At the r²SCAN level, GdIn3O6 (P21/c) shows a calculated band gap of 2.66 eV.
According to r²SCAN, RaBa4CaIn4NOF25 (Pm, no. 6) has a calculated band gap of 1.46 eV.
At the r²SCAN level, VMoC (P31m) shows a calculated band gap of 0.00 eV. As measured, VMoC (hexagonal) has a band gap of 0 eV (a metal, no gap).
At the HSE06 level, Ba6Hf3TaMoReO18 (Pm) shows a calculated band gap of 1.66 eV.